ωB97M-V/C-PCM//B3LYP-D4 gives Si–Ge bond cleavage in SiH2(OH)-GeH3 (a cluster model of SiGe) by F⁻ in aqueous solution (3 further explicit waters, etchant at 1 mol/L, associative path) (remark: this method missed its lab check; the change with temperature is unreliable; rough, as its top isn't a saddle; ωB97M-V's barriers for Ge and SiGe are far above those from measured etch rates) a per-bond log10 TST rate (rate in s⁻¹) for 1 M etchant at T = 80 °C of 6.9.

ωB97M-V/SMD//B3LYP-D4 gives the hydrolysis of the Si–F bond in Si(SiH3)3–F (a cluster model of halogen-etched silicon) in aqueous solution (6 further explicit waters, in pure water, associative path) (remark: this method missed its lab check; the change with temperature is unreliable; rough, as its top isn't a saddle) a log10 of the per-bond transition state theory rate in s⁻¹ at 80 °C in pure H2O of 2.9 and a log10 of the per-bond transition state theory rate in s⁻¹ at 160 °C in pure H2O of 2.9.